* ZnO (space group P63mc) with 2.08% F occupancy of the O sites (8.8×10²⁰ F atoms per cm³), periodically doped with neutral impurities, r2SCAN cell parameters from before doping, excluding SOC: r2SCAN (remark: the same calculation in HSE06 missed its lab check) theoretical energy gap change due to doping, between the band edges of host character -0.041 eV
* 4H-SiC:N (P63mc, [N] = 1.0×10²¹ cm⁻³, 2.08% of C sites), ordered array of neutral impurities on quasi-cubic (k) sites, 4 nearest-neighbor Si, pure host's r2SCAN lattice, local symmetry 3m, spin-orbit coupling neglected: LAK on r²SCAN geometries (remark: the same calculation in HSE06 missed its lab check; another form is close in energy, and other methods may prefer it) theoretical energy gap change due to doping, between the band edges of host character -0.055 eV
* 4H-SiC (P63mc) with P on 2.08% of the C sites (1.0×10²¹ cm⁻³), periodic array of neutral dopants, site beside 4 Si (hexagonal), at the undoped r2SCAN lattice, site symmetry 3m, no spin-orbit coupling: HSE06 on r²SCAN geometries (remark: this method missed its lab check; another form is close in energy, and other methods may prefer it) theoretical energy gap change due to doping, between the band edges of host character -0.111 eV
* bulk GaAs (F-43m) in which 3.12% of the gallium sites are occupied by tin (impurity density 6.9×10²⁰ cm⁻³), periodically doped with neutral impurities, r2SCAN cell parameters from before doping, excluding SOC: LAK on r²SCAN geometries (remark: the same calculation in HSE06 missed its lab check) theoretical energy gap change due to doping, between the band edges of host character -0.053 eV
* Sb-substituted Si₃Ge (P-4m2, 2.08% of Si atoms replaced, dopant density 7.5×10²⁰ cm⁻³), ordered alloy, periodic array of neutral dopants, site beside 2 Si and 2 Ge, at the undoped r2SCAN lattice, site symmetry mm2, no spin-orbit coupling: HSE06 on r²SCAN geometries (remark: this method missed its lab check; another form is close in energy, and other methods may prefer it) theoretical energy gap change due to doping, between the band edges of host character -0.046 eV
* rhombohedral InGaZnO₄ (R3m) with Be substituting for 25% of the Zn (3.1×10²¹ dopants per cm³), crystalline, separate Ga and Zn layers, periodic dopants (q = 0), undoped r2SCAN cell, w/o SOC: LAK on r²SCAN geometries (remark: the same calculation in HSE06 missed its lab check) theoretical energy gap change due to doping, between the band edges of host character 0.210 eV
* heavily doped β-Ga₂O₃ (C2/m) in which In occupies 1.67% of the Ga positions (N_In = 6.3×10²⁰ cm⁻³), neutral dopant in a periodic supercell, site coordinated by 6 O, undoped r2SCAN lattice parameters, without SOC: r2SCAN (remark: the same calculation in HSE06 missed its lab check) theoretical energy gap change due to doping, between the band edges of host character 0.012 eV
* heavily doped Ge (Fd-3m) with Si substituting for 1.85% of the host atoms (8.1×10²⁰ cm⁻³), periodic charge-neutral doping, pristine r2SCAN lattice constants, SOC not included, using the L-valley conduction band edge: LAK on r²SCAN geometries (remark: the same calculation in HSE06 missed its lab check) theoretical energy gap change due to doping, between the band edges of host character 0.017 eV
* heavily beryllium-doped ZnO (P63mc, 2.78% of the zinc replaced, 1.2×10²¹ dopant atoms/cm³), periodically doped with neutral impurities, r2SCAN cell parameters from before doping, excluding SOC: LAK on r²SCAN geometries (remark: the same calculation in HSE06 missed its lab check) theoretical energy gap change due to doping, between the band edges of host character 0.052 eV
* bulk SiGe (F-43m) in which 0.926% of the germanium sites are occupied by bismuth (impurity density 2.2×10²⁰ cm⁻³), atomically ordered alloy, neutral dopants on a regular lattice, r2SCAN cell of the dopant-free crystal, SOC off: LAK on r²SCAN geometries (remark: the same calculation in HSE06 missed its lab check) theoretical energy gap change due to doping, between the band edges of host character -0.024 eV
* diamond (Fd-3m) with 1.56% of the C atoms replaced by N (2.8×10²¹ cm⁻³), neutral dopant in a 3m configuration, repeated periodically, cell clamped at the dopant-free r2SCAN lattice, SO coupling ignored: TASK on r²SCAN geometries (remark: not checked against measurements; other states lie between the host-like edges) theoretical energy gap change due to doping, between the band edges of host character -0.054 eV
* GaAs (F-43m) with Te on 6.25% of the As sites (1.4×10²¹ cm⁻³), periodic array of neutral dopants, at the undoped r2SCAN lattice, no spin-orbit coupling: TASK on r²SCAN geometries (remark: the same calculation in HSE06 missed its lab check) theoretical energy gap change due to doping, between the band edges of host character 0.052 eV